Simulation summary

La_Zr substitutional defect in the TiN(001)/m-ZrO₂(010)/TiN(001) heterostructure with 5.5 O/nm² in excess, 5.9 Å from the electrode's outer plane at interface 1, in the monoclinic ZrO2, at a site bonded to 7 O, 9.2×10¹³ per cm² by r2SCAN (remark: one site in one model) -> defect charge q for the Fermi level at that of the electrode -1 e, Bader charge transfer from defect to electrode, in electrons gained by the electrode -0.28, Bader partial charge of La 2.14 e, shortest bond length of the La atom, to O 2.21 Å
Al_Hf in the TiN(001)–m-HfO₂(010)–TiN(001) capacitor stack, 5.7 Å from the electrode's outer plane at interface 1, in the monoclinic HfO2, at a site bonded to 6 O, 9.4×10¹³ per cm² by HSE06 (remark: one site in one model; includes another atom's leaving its site; the charge is unsure) -> defect charge q for the Fermi level at that of the electrode -1 e